crystal	symmetry	experiment	functional	bandgap (r2SCAN, SOC not included) [eV]
Cs2CaMgAs2	Ibam	-	r2SCAN	1.70
PbBiIO6	P312	-	r2SCAN	2.23
orthorhombic FrCu₂Cl₃	Cmcm, no. 63	-	r2SCAN	1.96
tetragonal NH₄RbBr₂	I4₁/amd, no. 141	-	r2SCAN	4.65
orthorhombic Y₂ZrSe₅	Pnma, no. 62	-	r2SCAN	1.24
orthorhombic Ba₃InP₃	Cmce, no. 64	-	r2SCAN	0.92
C18H14N2	Pc	-	r2SCAN	3.15
orthorhombic K₂NaAlAs₂	Ibam, no. 72	-	r2SCAN	1.74
orthorhombic Pb(HF₂)₂	Fddd, no. 70	-	r2SCAN	5.81
C8H12N2O4S2Zn	P21	-	r2SCAN	4.36
rhombohedral LiTaO₃	R3̄c, no. 167	LiTaO3 (R3c): band gap 4.7 eV	r2SCAN	3.78
tetragonal ordered Hg₀.₅Cd₀.₅I₂	P4̄m2, no. 115	-	r2SCAN	1.92
Sr2PoO4	Pbam	-	r2SCAN	1.61
cubic Cs₂LaCuCl₆	Fm3̄m, no. 225	-	r2SCAN	2.48
monoclinic FrZnBr₃	C2/m, no. 12	-	r2SCAN	4.22
triclinic C₁₇H₁₅ClO₅	P1̄, no. 2	-	r2SCAN	2.42
monoclinic IrPSe	P2₁/c, no. 14	-	r2SCAN	1.28
monoclinic BaPb₅S₆	C2/m, no. 12	-	r2SCAN	1.33
monoclinic C₁₄H₁₀	P2₁, no. 4	-	r2SCAN	2.97
monoclinic RbLiSnCl₄	P2₁/m, no. 11	-	r2SCAN	3.83
TaNbO2N2	C2/m	-	r2SCAN	2.33
orthorhombic Ga₄HCl₆	Pmn2₁, no. 31	-	r2SCAN	3.63
monoclinic C₆H₁₆Cl₂N₂Pd	Cc, no. 9	-	r2SCAN	2.68
triclinic C₁₀H₁₄N₂O₃	P1̄, no. 2	-	r2SCAN	2.20